Formula, Space group, Case, Functional, Remark, Result
orthorhombic SrAu2SnS4, I222, electrons, HSE06 + SOC, -, peak thermoelectric power factor per relaxation time at 300 K 2.6 ×10¹⁰ W/(m K² s); peak thermoelectric power factor per relaxation time at 600 K 6.6 ×10¹⁰ W/(m K² s); peak thermoelectric power factor per relaxation time at 900 K 11 ×10¹⁰ W/(m K² s)
cubic VRuAs, F-43m, electrons, HSE06 + SOC, -, maximum PF/τ at 300 K with a Seebeck coefficient of at least 100 μV/K in magnitude 28 ×10¹⁰ W/(m K² s)
monoclinic VSbO5, C2/c, electrons, HSE06 + SOC, -, peak thermoelectric power factor per relaxation time at 300 K 4.8 ×10¹⁰ W/(m K² s); peak thermoelectric power factor per relaxation time at 600 K 13 ×10¹⁰ W/(m K² s); peak thermoelectric power factor per relaxation time at 900 K 22 ×10¹⁰ W/(m K² s)
trigonal CaMg2P2, P-3m1, holes, HSE06 + SOC, -, maximum PF/τ at 300 K with a Seebeck coefficient of at least 100 μV/K in magnitude 4.3 ×10¹⁰ W/(m K² s); maximum PF/τ at 600 K with a Seebeck coefficient of at least 100 μV/K in magnitude 27 ×10¹⁰ W/(m K² s)
3R-indium(II) selenide, -, electrons, HSE06 + SOC, -, peak thermoelectric power factor per relaxation time at 300 K 1.4 ×10¹⁰ W/(m K² s); peak thermoelectric power factor per relaxation time at 600 K 3.9 ×10¹⁰ W/(m K² s); peak thermoelectric power factor per relaxation time at 900 K 14 ×10¹⁰ W/(m K² s)
monoclinic Ag2SiTe3, Cc, electrons, r2SCAN + SOC, "The undoped crystal's own electrons and holes change the coefficient by 10 μV/K or more up to 10¹⁹ per cm³ at 900 K, and the second set's often at heavier doping and lower temperature too. Those values hang on the gap, and on giving electrons and holes the same relaxation time. r2SCAN usually makes a gap too narrow. HSE06 gives these bands a gap of 0.94 eV", peak thermoelectric power factor per relaxation time at 300 K 9.2 ×10¹⁰ W/(m K² s); peak thermoelectric power factor per relaxation time at 600 K 20 ×10¹⁰ W/(m K² s); peak thermoelectric power factor per relaxation time at 900 K 26 ×10¹⁰ W/(m K² s)
Sr3PN, Pm-3m, holes, r2SCAN + SOC, "The undoped crystal's own electrons and holes change the coefficient by 10 μV/K or more up to 10¹⁸ per cm³ at 900 K, and the second set's often at heavier doping and lower temperature too. Those values hang on the gap, and on giving electrons and holes the same relaxation time. r2SCAN usually makes a gap too narrow. HSE06 gives these bands a gap of 1.29 eV", peak thermoelectric power factor per relaxation time at 300 K 8.0 ×10¹⁰ W/(m K² s); peak thermoelectric power factor per relaxation time at 600 K 26 ×10¹⁰ W/(m K² s); peak thermoelectric power factor per relaxation time at 900 K 55 ×10¹⁰ W/(m K² s)
monoclinic AgAsO3, C2/m, electrons, HSE06 + SOC, -, peak thermoelectric power factor per relaxation time at 300 K 2.3 ×10¹⁰ W/(m K² s); peak thermoelectric power factor per relaxation time at 600 K 6.3 ×10¹⁰ W/(m K² s); peak thermoelectric power factor per relaxation time at 900 K 11 ×10¹⁰ W/(m K² s)